Compound & System & Theory & Remark & e²qQ/h for ⁶⁹Ga [MHz] & Asymmetry of the EFG tensor & net spin within the atom's Voronoi cell [electrons] & s-projected spin magnetization within the atom's PAW sphere [electrons] & PAW-sphere p spin population of the atom [electrons] & d-orbital spin population in the atom's PAW sphere [electrons] \\
\hline
β-gallia & substitutional Be on the Ga site next to a vacancy on the O sublattice, charge 0, spin 1/2, on the Ga site with 4 O at a mean 1.84 Å and the O site with 3 Ga at a mean 1.91 Å, about Cs symmetry, nucleus: Ga with 4 O at 1.83 to 1.86 Å, 3.31 Å from the atom with the most spin, mean of 2 alike & HSE06 & this charge is never the stable one & 16.1 & 0.87 & 0.006 & 0.004 & 0.002 & 0.001 \\